Relaxed structures from a DFT study of a regular Si-N bond near the interface of Si3N4 on the polar faces of Al0.25Ga0.75N

They can include metastable forms and reference structures, such as a clean host or a free molecule. Learned potentials proposed many of the starting structures, and made any amorphous part.

A reaction's end (Al20Ga55H23N146Si50), relaxed in r2SCAN:
294
Lattice="11.4786 0 0 -0.4415 11.4701 0 -0.3003 -0.2072 23.7841" pbc="T T T"
H 7.404 10.348 0.035
N 0.066 6.642 0.542
N 10.189 1.241 0.702
N 9.19 4.446 0.691
N 7.038 2.004 0.801
N 6.143 5.079 0.791
N 2.146 8.938 0.847
N 10.593 9.736 0.843
N 4.33 11.101 0.799
N 1.694 0.502 0.908
N 3.939 2.777 0.924
N 0.737 3.518 0.857
N 3.126 5.832 0.944
N 8.341 7.414 0.929
N 5.265 8.068 0.927
N 7.505 10.445 1.034
Ga 8.801 2.491 1.273
Ga 10.176 7.901 1.335
Ga 6.584 0.308 1.442
Ga 5.764 3.226 1.431
Ga 2.584 4.116 1.444
Ga 10.96 4.892 1.418
Ga 1.812 7.074 1.373
Al 0.873 10.248 1.412
Al 9.274 11.026 1.391
Ga 3.427 0.978 1.481
Al 0.374 1.707 1.457
Ga 7.88 5.614 1.473
Al 4.791 6.289 1.463
Ga 3.925 9.349 1.52
Ga 7.013 8.661 1.555
N 0.4 1.768 3.346
N 8.807 2.545 3.307
N 10.985 4.864 3.33
N 10.134 7.87 3.298
N 0.891 10.124 3.32
N 9.245 10.945 3.301
N 6.553 0.227 3.389
N 3.515 0.98 3.413
N 5.706 3.352 3.395
N 2.59 4.086 3.409
N 7.855 5.581 3.393
N 4.844 6.349 3.384
N 1.756 7.141 3.372
N 3.919 9.343 3.438
N 6.967 8.633 3.464
Al 3.06 5.852 3.929
Ga 10.577 9.672 3.949
Ga 1.72 0.47 3.977
Ga 10.112 1.264 3.972
Ga 7.026 2.037 3.962
Ga 3.932 2.795 3.991
Ga 0.832 3.547 3.993
Ga 9.22 4.308 3.978
Al 6.117 5.085 3.993
Ga -0.011 6.629 3.998
Ga 8.361 7.373 3.989
Al 5.238 8.096 4.025
Al 2.155 8.883 4
Ga 7.474 10.449 3.998
Ga 4.373 11.167 4.05
N 1.717 0.473 5.931
N 10.115 1.243 5.926
N 7.002 1.969 5.931
N 3.912 2.77 5.938
N 0.793 3.562 5.944
N 9.27 4.32 5.927
N 6.125 5.065 5.877
N 3.014 5.861 5.856
N -0.013 6.574 5.95
N 8.356 7.381 5.925
N 5.207 8.145 5.903
N 2.178 8.869 5.903
N 10.563 9.666 5.9
N 7.436 10.469 5.946
N 4.386 11.145 5.999
Al 6.563 0.226 6.55
Ga 8.777 2.515 6.529
Ga 5.686 3.277 6.542
Ga 2.588 4.069 6.534
Al 10.999 4.819 6.537
Ga 7.891 5.578 6.509
Ga 4.788 6.336 6.526
Al 1.737 7.11 6.497
Ga 10.133 7.889 6.543
Ga 6.992 8.656 6.517
Al 3.909 9.38 6.53
Ga 3.478 0.985 6.579
Ga 0.401 1.755 6.578
Ga 0.851 10.157 6.573
Ga 9.23 10.928 6.554
N 6.545 0.22 8.449
N 11.005 4.8 8.43
N 7.837 5.565 8.442
N 1.737 7.103 8.385
N 3.933 9.336 8.419
N 3.436 1.012 8.54
N 0.431 1.708 8.548
N 8.766 2.509 8.471
N 5.64 3.293 8.5
N 2.624 4.014 8.494
N 4.836 6.323 8.484
N 10.118 7.919 8.484
N 6.954 8.63 8.458
N 0.86 10.2 8.542
N 9.223 10.919 8.506
Ga 9.209 4.321 9.029
Ga -0.028 6.611 9.032
Ga 8.325 7.368 9.022
Al 5.231 8.096 9.035
Ga 10.098 1.24 9.115
Ga 6.985 2.003 9.096
Al 3.91 2.766 9.112
Ga 0.854 3.526 9.14
Al 6.117 5.04 9.053
Ga 3.031 5.822 9.094
Ga 2.167 8.861 9.116
Ga 7.437 10.412 9.088
Ga 4.318 11.139 9.073
Al 1.732 0.463 9.181
Ga 10.57 9.699 9.199
N 9.196 4.316 10.948
N 6.134 5.001 10.945
N 8.347 7.384 10.93
N 5.213 8.086 10.92
N 3.909 2.767 11.011
N 2.969 5.841 11.04
N -0.016 6.643 10.953
N 7.432 10.408 11.046
N 4.262 11.046 11.012
N 1.699 0.459 11.111
N 10.071 1.295 11.058
N 7.035 1.975 11.065
N 0.823 3.496 11.139
N 2.186 8.799 11.077
N 10.565 9.757 11.217
Ga 10.967 4.865 11.521
Ga 6.467 0.16 11.592
Al 8.781 2.579 11.559
Ga 5.677 3.232 11.637
Ga 7.864 5.62 11.578
Ga 4.787 6.268 11.555
Ga 10.101 7.903 11.605
Ga 6.983 8.596 11.565
Al 3.93 9.263 11.611
Ga 3.49 0.973 11.714
Al 0.353 1.708 11.654
Al 1.671 7.066 11.672
Ga 2.607 4.059 11.784
Ga 9.128 11.023 11.754
Ga 0.955 10.112 11.858
H 0.217 1.513 13.23
H 3.794 1.151 13.303
N 6.071 -0.028 13.419
N 8.898 2.944 13.361
N 10.778 5.186 13.445
N 8.063 5.764 13.495
N 5.008 6.093 13.451
N 1.387 7.133 13.543
N 9.984 7.806 13.496
N 6.97 8.276 13.452
N 4.06 8.667 13.553
N 5.572 3.136 13.728
N 2.957 4.265 13.657
N 8.987 -0.02 13.779
N 1.627 9.814 13.779
H -0.027 4.523 13.859
Si 9.128 4.553 13.923
H 4.258 9.603 13.946
H 6.545 3.374 13.953
Si 8.384 7.406 13.999
Si 5.481 7.602 14.037
Si -0.223 6.823 14.103
H 0.454 2.655 14.25
Si 4.557 4.645 14.214
Si 2.39 8.315 14.305
H 9.303 10.96 14.314
Si 5.561 1.32 14.421
Si 8.8 1.707 14.52
Si 6.931 11.162 14.484
N 0.557 3.374 14.98
N 7.231 1.367 15.131
Si 2.173 3.89 15.113
Si 0.936 10.583 15.057
N 1.545 0.787 15.329
N 10.695 10.605 15.396
N 9.188 4.29 15.591
N 10.097 1.816 15.661
N 3.362 2.731 15.713
N 5.657 7.636 15.749
N 8.438 7.835 15.708
N 4.627 0.448 15.765
N -0.394 6.762 15.849
N 6.565 10.16 15.797
Si -0.108 0.775 15.989
Si 10.613 3.428 15.987
N 4.699 4.83 15.952
N 2.79 8.022 16.003
Si 3.008 1.172 16.146
H 9.044 5.088 16.196
N 1.948 5.242 16.236
Si 7.002 8.56 16.288
Si 9.791 7.55 16.718
N 1.269 10.011 16.716
Si 4.525 3.342 16.842
Si 4.35 7.915 16.756
Si 5.222 10.85 16.769
H 6.379 2.032 16.92
Si 0.493 5.728 16.984
Si -0.4 10.17 17.038
Si 3.429 5.386 17.059
N 11.074 4.189 17.428
Si 2.474 9.143 17.44
N 4.203 9.565 17.393
N 5.676 2.363 17.587
N -0.202 0.295 17.691
H 6.787 6.047 17.678
N 10.298 8.89 17.721
N 2.562 1.344 17.803
N 9.385 6.408 17.917
N 6.761 0.1 18.032
N 4.028 6.694 17.967
N 6.992 8.72 18.001
H 8.614 2.262 18.056
N 3.47 3.992 18.061
H 1.945 0.627 18.154
N 0.593 6.712 18.43
N 9.461 2.215 18.614
Si 7.904 6.007 18.633
Si 7.279 10.317 18.687
Si 2.685 2.717 18.825
Si 9.995 3.87 18.813
Si 10.152 0.687 18.936
Si 5.885 1.295 19.031
N 8.334 4.451 19.183
Si 10.553 6.465 19.207
N 2.075 8.822 19.192
N 8.895 10.622 19.171
Si 10.069 9.277 19.411
Si 6.463 8.107 19.59
Si 4.253 6.257 19.691
Si 1.583 7.226 19.786
N 4.953 -0.039 19.891
N 1.34 2.978 19.924
N 10.908 4.906 19.89
N 3.852 2.298 19.994
N 5.412 4.902 20.005
N 2.54 5.821 20.143
N 7.489 6.866 20.095
N 9.895 7.753 20.123
N 6.43 2.484 20.235
N 4.861 7.917 20.157
N 6.611 9.75 20.174
Si 7.117 4.066 20.294
N 2.068 0.301 20.371
N -0.09 9.887 20.399
Si 1.667 10.028 20.428
N 10.748 0.979 20.509
Si 1.092 4.609 20.496
Si 4.937 3.369 20.643
Si 3.691 0.75 20.654
Si 0.867 1.486 20.721
Si 4.773 9.746 20.671
H -0.479 10.736 20.812
Si 8.707 7.37 21.305
N 0.687 7.316 21.402
H 0.095 8.146 21.354
N 3.117 9.884 21.554
Si 7.309 10.11 21.753
N 8.51 0.244 22.049
N 7.356 4.404 22.015
Si 9.99 1.294 22.144
N 8.221 8.745 22.149
N 0.721 4.724 22.192
N 9.557 6.046 22.213
N 9.971 3.075 22.34
N 4.714 3.624 22.314
N 5.555 10.192 22.265
N 3.799 0.913 22.422
N 0.467 1.589 22.447
H 5.468 6.188 22.418
Si -0.163 6.194 22.517
H 7.8 0.774 22.572
H 2.851 0.602 22.685
Si 8.927 4.433 22.693
Si 5.839 4.813 22.822
Si 0.203 3.263 22.925
Si 4.084 10.779 22.85
Si 3.353 2.762 22.964
H 0.991 1.012 23.169
H 1.929 8.703 23.61
H 10.207 9.523 23.604
H 7.98 7.352 23.7
H 4.993 7.904 23.689

A reaction's end (Al20Ga55H23N146Si50), relaxed in r2SCAN:
294
Lattice="11.4786 0 0 -0.4415 11.4701 0 -0.3003 -0.2072 23.7841" pbc="T T T"
H 7.283 10.306 0.018
N 10.199 1.202 0.473
N 0.046 6.633 0.536
N 9.177 4.409 0.679
N 6.992 1.98 0.78
N 3.834 2.715 0.833
N 0.753 3.524 0.836
N 6.095 5.025 0.771
N 2.126 8.9 0.846
N 10.566 9.683 0.818
N 4.305 11.078 0.773
N 1.638 0.418 0.942
N 8.309 7.371 0.919
N 5.257 8.041 0.928
N 3.106 5.803 0.96
N 7.472 10.422 1.004
Ga 8.743 2.498 1.24
Ga 10.145 7.859 1.329
Al 9.253 10.97 1.31
Ga 6.539 0.276 1.419
Ga 3.362 0.894 1.434
Al 0.407 1.681 1.351
Ga 5.691 3.187 1.398
Ga 10.954 4.874 1.397
Ga 7.84 5.572 1.446
Ga 1.792 7.05 1.377
Al 0.841 10.19 1.413
Ga 2.58 4.093 1.46
Al 4.771 6.267 1.46
Ga 6.996 8.633 1.55
Ga 3.907 9.329 1.494
N 8.792 2.515 3.249
N 9.23 10.938 3.229
N 0.36 1.756 3.268
N 10.967 4.846 3.309
N 10.106 7.843 3.289
N 0.863 10.078 3.323
N 6.529 0.206 3.367
N 3.493 0.954 3.381
N 5.664 3.32 3.356
N 2.577 4.054 3.406
N 7.828 5.547 3.368
N 4.828 6.327 3.378
N 1.737 7.112 3.372
N 3.899 9.32 3.42
N 6.953 8.614 3.456
Ga 1.686 0.447 3.918
Ga 10.1 1.242 3.939
Ga 7 2.013 3.929
Ga 9.205 4.286 3.95
Al 3.044 5.828 3.924
Ga 10.549 9.65 3.928
Ga 3.905 2.752 3.988
Ga 0.806 3.518 3.965
Al 6.091 5.055 3.976
Ga -0.031 6.609 3.991
Ga 8.337 7.342 3.977
Al 5.219 8.079 4.014
Al 2.139 8.857 3.995
Ga 7.459 10.436 3.969
Ga 4.346 11.144 4.032
N 3 5.843 5.85
N 1.695 0.461 5.891
N 10.099 1.228 5.892
N 6.989 1.957 5.9
N 3.897 2.75 5.929
N 0.776 3.544 5.92
N 9.255 4.299 5.899
N 6.109 5.042 5.86
N -0.029 6.558 5.941
N 8.338 7.359 5.913
N 5.193 8.13 5.893
N 2.165 8.852 5.896
N 10.537 9.652 5.879
N 7.424 10.456 5.92
N 4.371 11.13 5.983
Al 6.549 0.213 6.531
Ga 8.763 2.499 6.511
Ga 5.671 3.258 6.534
Ga 2.571 4.051 6.523
Al 10.984 4.802 6.522
Ga 7.876 5.557 6.497
Ga 4.776 6.319 6.517
Al 1.723 7.095 6.491
Ga 10.116 7.874 6.532
Ga 6.979 8.644 6.503
Al 3.895 9.366 6.523
Ga 0.833 10.146 6.548
Ga 9.213 10.916 6.541
Ga 3.455 0.964 6.562
Ga 0.386 1.738 6.558
N 6.537 0.216 8.434
N 10.993 4.79 8.417
N 7.828 5.553 8.432
N 1.727 7.096 8.38
N 6.946 8.626 8.447
N 3.923 9.329 8.412
N 3.423 1.001 8.525
N 0.418 1.7 8.529
N 8.759 2.502 8.453
N 5.632 3.284 8.491
N 2.612 4.006 8.483
N 4.829 6.315 8.476
N 10.108 7.911 8.473
N 0.847 10.192 8.521
N 9.213 10.915 8.493
Ga 9.2 4.311 9.028
Al 6.108 5.032 9.05
Ga -0.038 6.603 9.026
Ga 8.316 7.36 9.014
Al 5.223 8.091 9.028
Ga 10.088 1.235 9.11
Ga 6.982 1.998 9.092
Al 3.899 2.757 9.103
Ga 0.843 3.517 9.133
Ga 3.022 5.814 9.089
Ga 2.155 8.858 9.112
Ga 7.429 10.408 9.083
Ga 4.31 11.134 9.065
Al 1.719 0.454 9.169
Ga 10.56 9.693 9.189
N 6.128 5.002 10.943
N -0.017 6.643 10.948
N 8.343 7.382 10.922
N 5.21 8.088 10.914
N 3.902 2.765 11.002
N 9.194 4.313 10.951
N 2.964 5.842 11.036
N 7.431 10.411 11.044
N 4.262 11.05 11.005
N 1.688 0.455 11.095
N 10.069 1.296 11.054
N 7.039 1.981 11.063
N 0.817 3.495 11.132
N 2.179 8.806 11.079
N 10.558 9.755 11.208
Ga 10.966 4.867 11.526
Ga 6.464 0.167 11.588
Al 8.786 2.579 11.578
Ga 5.67 3.23 11.63
Ga 7.86 5.621 11.581
Ga 4.783 6.273 11.555
Ga 10.098 7.901 11.6
Ga 6.982 8.597 11.561
Al 3.927 9.268 11.605
Ga 3.476 0.969 11.71
Al 0.352 1.707 11.655
Al 1.669 7.071 11.675
Ga 2.603 4.058 11.782
Ga 9.13 11.026 11.756
Ga 0.943 10.118 11.868
H 0.227 1.509 13.232
H 3.725 1.128 13.289
N 6.09 0.008 13.419
N 8.94 2.946 13.384
N 6.976 8.284 13.448
N 10.79 5.203 13.451
N 8.071 5.772 13.496
N 5.004 6.112 13.452
N 1.391 7.153 13.546
N 9.989 7.82 13.493
N 4.054 8.695 13.554
N 5.573 3.144 13.725
N 2.949 4.278 13.656
N 9.019 -0.002 13.801
N 1.571 9.834 13.813
H 6.545 3.395 13.942
H -0.02 4.537 13.871
Si 9.144 4.567 13.933
H 4.258 9.63 13.948
Si 8.391 7.418 14.004
Si 5.485 7.621 14.041
Si -0.218 6.843 14.113
Si 4.552 4.659 14.21
H 0.439 2.652 14.292
Si 2.379 8.346 14.314
Si 5.599 1.344 14.444
H 9.318 10.973 14.353
Si 6.953 11.185 14.482
Si 8.835 1.723 14.564
N 0.547 3.39 15.001
N 7.255 1.387 15.142
Si 2.168 3.9 15.118
Si 0.891 10.607 15.106
N 1.521 0.809 15.375
N 10.665 10.651 15.529
N 9.197 4.322 15.601
N 3.366 2.74 15.706
N 8.46 7.86 15.71
N 4.654 0.466 15.768
N 10.09 1.838 15.768
N 5.684 7.657 15.753
N 6.584 10.179 15.786
N 4.705 4.839 15.942
N -0.39 6.794 15.865
Si 10.611 3.459 16.025
N 2.802 8.049 16.003
Si -0.105 0.811 16.134
Si 3.019 1.18 16.142
H 9.037 5.116 16.207
N 1.944 5.255 16.245
Si 7.031 8.591 16.293
Si 9.799 7.586 16.747
Si 4.366 7.931 16.745
N 1.278 10.024 16.747
Si 4.536 3.348 16.836
Si 5.264 10.866 16.775
H 6.422 2.069 16.92
Si 0.493 5.754 17.001
Si 3.438 5.396 17.051
Si -0.372 10.201 17.149
Si 2.503 9.167 17.448
N 4.24 9.578 17.383
N 11.068 4.211 17.466
N 5.696 2.371 17.577
H 6.802 6.047 17.691
N 2.593 1.354 17.791
N 10.291 8.92 17.79
N -0.15 0.318 17.86
N 9.389 6.435 17.939
N 4.05 6.704 17.948
N 6.852 0.124 18.028
N 7.08 8.77 18.006
N 3.49 4.006 18.052
H 2.03 0.62 18.193
N 0.593 6.752 18.435
H 8.747 2.138 18.491
Si 7.919 5.993 18.646
Si 7.369 10.363 18.732
Si 2.665 2.737 18.792
Si 10.056 3.888 18.905
Si 5.917 1.282 19.005
N 9.637 2.207 18.978
N 8.348 4.429 19.193
Si 10.558 6.514 19.223
N 2.1 8.85 19.185
Si 10.358 0.687 19.275
N 8.973 10.675 19.36
Si 10.103 9.299 19.493
Si 6.496 8.128 19.569
Si 4.267 6.281 19.669
N 4.976 -0.052 19.805
N 1.285 3.03 19.817
Si 1.593 7.269 19.783
N 10.921 4.98 19.931
N 3.794 2.314 19.991
N 5.419 4.909 20.018
N 2.55 5.856 20.108
N 7.491 6.863 20.101
N 4.887 7.93 20.117
N 6.39 2.481 20.228
N 9.888 7.775 20.166
N 6.636 9.758 20.171
Si 7.108 4.045 20.293
N 2.136 0.323 20.362
N -0.034 9.891 20.447
Si 1.711 10.068 20.428
Si 1.117 4.657 20.462
Si 4.887 3.378 20.612
Si 4.78 9.748 20.649
Si 3.769 0.747 20.651
Si 1.122 1.601 20.906
N 10.983 0.938 20.996
H -0.394 10.703 20.965
Si 8.688 7.376 21.322
N 0.688 7.369 21.399
H 0.147 8.233 21.358
N 3.136 9.892 21.519
Si 7.257 10.098 21.77
N 8.365 0.286 22.015
N 7.353 4.311 22.033
N 0.775 4.835 22.18
N 9.543 6.033 22.216
N 8.201 8.75 22.176
N 4.071 0.947 22.33
N 4.509 3.657 22.271
H 3.393 7.518 22.335
N 5.527 10.152 22.257
H 7.562 0.83 22.355
Si 9.806 1.259 22.372
N 1.668 2.301 22.392
N 10.112 3.039 22.378
H 5.518 6.142 22.395
Si -0.166 6.246 22.496
Si 8.96 4.405 22.687
H 3.242 6.876 22.682
Si 5.777 4.749 22.8
Si 4.048 10.833 22.808
Si 3.423 2.418 22.896
Si 0.373 3.355 22.896
H 1.899 8.673 23.609
H 10.216 9.453 23.577
H 7.948 7.324 23.693
H 4.983 7.883 23.692

A reaction's end (Al20Ga55H23N146Si50), relaxed in r2SCAN:
294
Lattice="11.4786 0 0 -0.4415 11.4701 0 -0.3003 -0.2072 23.7841" pbc="T T T"
H 7.29 10.327 0.019
N 10.204 1.203 0.477
N 0.045 6.639 0.54
N 9.177 4.413 0.678
N 6.992 1.985 0.781
N 3.835 2.72 0.835
N 0.751 3.53 0.839
N 6.091 5.032 0.767
N 10.563 9.687 0.847
N 4.305 11.082 0.775
N 3.103 5.811 0.945
N 8.307 7.376 0.918
N 5.246 8.048 0.91
N 2.127 8.906 0.862
N 1.642 0.435 1.022
N 7.473 10.428 1.006
Ga 8.744 2.502 1.24
Ga 10.141 7.862 1.338
Al 9.251 10.976 1.324
Ga 6.539 0.282 1.421
Al 0.4 1.697 1.375
Ga 5.692 3.195 1.397
Ga 10.953 4.881 1.399
Ga 7.837 5.577 1.443
Al 4.765 6.274 1.449
Ga 1.793 7.054 1.381
Al 0.84 10.19 1.448
Ga 3.377 0.906 1.456
Ga 2.581 4.103 1.457
Ga 6.99 8.638 1.541
Ga 3.906 9.336 1.502
N 9.228 10.945 3.24
N 0.352 1.768 3.286
N 8.79 2.52 3.251
N 10.965 4.853 3.311
N 10.103 7.846 3.297
N 0.861 10.078 3.347
N 6.529 0.21 3.369
N 3.5 0.961 3.397
N 5.663 3.326 3.355
N 2.577 4.061 3.405
N 7.826 5.552 3.366
N 4.826 6.333 3.371
N 1.737 7.116 3.377
N 6.95 8.618 3.45
N 3.9 9.325 3.426
Ga 1.685 0.455 3.92
Ga 6.998 2.018 3.93
Al 3.044 5.833 3.927
Ga 10.544 9.653 3.939
Ga 10.094 1.249 3.95
Ga 3.906 2.762 3.993
Ga 0.805 3.528 3.972
Ga 9.203 4.291 3.95
Al 6.089 5.061 3.973
Ga -0.032 6.614 3.995
Ga 8.333 7.346 3.977
Al 5.219 8.082 4.015
Al 2.14 8.858 4.005
Ga 7.456 10.439 3.971
Ga 4.349 11.147 4.041
N 1.695 0.465 5.895
N 10.097 1.231 5.9
N 6.988 1.961 5.902
N 3.897 2.756 5.934
N 0.776 3.55 5.925
N 9.254 4.303 5.901
N 6.108 5.046 5.858
N 3 5.847 5.852
N -0.03 6.562 5.945
N 8.336 7.363 5.913
N 5.193 8.132 5.894
N 2.166 8.854 5.904
N 10.536 9.655 5.888
N 7.422 10.459 5.922
N 4.371 11.132 5.99
Al 6.549 0.216 6.534
Ga 8.761 2.503 6.515
Ga 5.671 3.262 6.535
Ga 2.571 4.055 6.527
Al 10.983 4.805 6.525
Ga 7.874 5.56 6.497
Ga 4.776 6.322 6.519
Al 1.723 7.098 6.495
Ga 10.114 7.876 6.535
Ga 6.978 8.646 6.506
Al 3.895 9.368 6.527
Ga 9.211 10.919 6.546
Ga 3.454 0.968 6.565
Ga 0.386 1.742 6.561
Ga 0.833 10.15 6.551
N 6.538 0.217 8.437
N 10.992 4.792 8.42
N 7.827 5.555 8.432
N 1.727 7.097 8.383
N 6.946 8.627 8.449
N 3.924 9.331 8.415
N 3.423 1.003 8.528
N 0.419 1.702 8.531
N 8.758 2.504 8.456
N 5.632 3.285 8.492
N 2.612 4.008 8.487
N 4.829 6.317 8.477
N 10.107 7.912 8.475
N 0.848 10.194 8.524
N 9.213 10.916 8.496
Ga 9.2 4.313 9.029
Ga -0.038 6.604 9.028
Ga 8.316 7.361 9.015
Al 5.223 8.091 9.03
Ga 10.088 1.237 9.111
Ga 6.981 2 9.094
Al 3.899 2.758 9.105
Ga 0.843 3.518 9.135
Al 6.108 5.034 9.051
Ga 3.022 5.816 9.092
Ga 2.155 8.859 9.114
Ga 7.429 10.41 9.085
Ga 4.31 11.136 9.067
Al 1.719 0.455 9.172
Ga 10.561 9.695 9.191
N 6.128 5.001 10.943
N -0.017 6.642 10.949
N 8.343 7.381 10.922
N 5.21 8.087 10.915
N 3.903 2.765 11.004
N 9.194 4.313 10.95
N 2.965 5.842 11.038
N 7.431 10.411 11.046
N 4.262 11.05 11.006
N 1.688 0.455 11.097
N 10.069 1.296 11.055
N 7.039 1.981 11.064
N 0.818 3.495 11.133
N 2.18 8.806 11.08
N 10.559 9.755 11.21
Ga 10.966 4.867 11.525
Ga 6.465 0.167 11.589
Al 8.786 2.579 11.577
Ga 5.67 3.23 11.632
Ga 7.86 5.62 11.58
Ga 4.783 6.273 11.555
Ga 10.098 7.901 11.601
Ga 6.983 8.596 11.561
Al 3.928 9.268 11.607
Ga 3.477 0.969 11.713
Al 0.352 1.708 11.656
Al 1.67 7.071 11.675
Ga 2.604 4.058 11.783
Ga 9.131 11.026 11.758
Ga 0.944 10.117 11.868
H 0.226 1.511 13.233
H 3.728 1.127 13.291
N 6.092 0.006 13.42
N 8.939 2.945 13.383
N 10.79 5.199 13.45
N 6.976 8.281 13.446
N 8.07 5.768 13.494
N 5.005 6.109 13.452
N 1.392 7.15 13.546
N 9.989 7.815 13.493
N 4.056 8.693 13.554
N 5.575 3.143 13.725
N 2.951 4.276 13.657
N 9.021 -0.004 13.799
N 1.577 9.831 13.81
H 6.548 3.394 13.941
H -0.019 4.533 13.869
Si 9.144 4.564 13.932
H 4.259 9.627 13.949
Si 8.39 7.412 14
Si 5.486 7.618 14.04
Si -0.216 6.838 14.111
Si 4.554 4.656 14.211
H 0.442 2.653 14.291
Si 2.382 8.342 14.313
Si 5.602 1.343 14.444
H 9.321 10.973 14.351
Si 6.956 11.183 14.482
Si 8.836 1.722 14.562
N 0.55 3.39 15.002
N 7.258 1.384 15.142
Si 2.172 3.899 15.119
Si 0.897 10.606 15.102
N 1.527 0.807 15.371
N 10.67 10.652 15.516
N 9.198 4.319 15.601
N 3.37 2.74 15.707
N 8.455 7.846 15.706
N 4.656 0.466 15.767
N 10.093 1.838 15.761
N 5.685 7.653 15.751
N 6.588 10.176 15.785
N 4.709 4.838 15.943
N -0.387 6.784 15.862
Si 10.613 3.458 16.025
N 2.805 8.043 16.002
Si -0.102 0.81 16.124
Si 3.022 1.18 16.141
H 9.036 5.112 16.207
N 1.949 5.253 16.246
Si 7.032 8.586 16.291
Si 9.797 7.574 16.735
Si 4.369 7.927 16.745
N 1.279 10.02 16.744
Si 4.539 3.347 16.837
Si 5.266 10.865 16.772
H 6.425 2.069 16.922
Si 0.498 5.751 17.001
Si 3.443 5.395 17.052
Si -0.373 10.198 17.138
Si 2.507 9.163 17.441
N 4.242 9.577 17.377
N 11.072 4.208 17.467
N 5.699 2.371 17.579
H 6.808 6.041 17.692
N -0.152 0.317 17.846
N 2.591 1.354 17.789
N 10.28 8.912 17.759
N 9.396 6.43 17.937
N 6.849 0.122 18.025
N 4.055 6.701 17.95
N 7.079 8.765 18.005
N 3.493 4.006 18.054
H 2.027 0.62 18.19
N 0.602 6.75 18.437
H 8.747 2.139 18.493
Si 7.926 5.989 18.647
Si 7.364 10.36 18.728
Si 2.669 2.734 18.793
Si 10.061 3.885 18.906
Si 5.917 1.28 19.006
N 9.641 2.204 18.975
N 8.354 4.427 19.197
Si 10.565 6.511 19.22
N 2.128 8.84 19.176
Si 10.358 0.681 19.264
N 8.97 10.67 19.343
Si 10.094 9.288 19.453
Si 6.5 8.124 19.57
Si 4.273 6.28 19.673
N 4.982 -0.055 19.808
N 1.294 3.03 19.823
Si 1.606 7.27 19.785
N 10.928 4.979 19.931
N 3.805 2.307 19.985
N 5.423 4.905 20.02
N 2.561 5.862 20.128
N 7.498 6.861 20.1
N 4.894 7.922 20.124
N 6.398 2.479 20.231
N 9.897 7.775 20.162
N 6.638 9.754 20.17
Si 7.109 4.047 20.295
N -0.025 9.902 20.332
N 2.142 0.322 20.359
Si 1.721 10.065 20.404
Si 1.123 4.657 20.468
Si 4.892 3.373 20.612
Si 3.774 0.742 20.65
Si 4.782 9.739 20.652
Si 1.123 1.596 20.903
H -0.394 10.696 20.871
N 10.984 0.931 20.99
Si 8.696 7.377 21.318
H 0.139 8.227 21.346
N 0.701 7.379 21.408
N 3.144 9.881 21.511
Si 7.261 10.094 21.769
N 8.368 0.283 22.014
N 7.348 4.325 22.035
N 0.775 4.832 22.184
N 9.55 6.034 22.214
N 8.209 8.749 22.175
H 7.563 0.83 22.345
N 4.065 0.94 22.333
N 4.507 3.648 22.27
N 5.532 10.148 22.26
Si 9.808 1.257 22.368
N 1.66 2.288 22.399
N 10.108 3.038 22.377
H 5.47 6.144 22.393
Si -0.16 6.248 22.501
H 0.544 10.145 22.557
Si 8.959 4.409 22.687
Si 5.764 4.754 22.797
Si 4.051 10.826 22.806
Si 3.422 2.413 22.898
Si 0.368 3.352 22.898
H 0.717 10.745 22.983
H 1.891 8.685 23.625
H 10.222 9.461 23.608
H 7.953 7.329 23.691
H 4.973 7.901 23.673
